crystal, system, method, remark, bond length Si-I [Å], bond length Si-Rh (to the surface) [Å], height above the adsorbate-free surface's top heavy atom [Å]
clean Rh(111), "Si atom (in ISi; bonded to I, and to 3 Rh of the surface) of reacted SiI4 (split into ISi (on Rh) and 3 × I (on Rh)), coverage 1.01 per nm²", r2SCAN+rVV10, other products may be lower, 2.45, 2.27, 1.7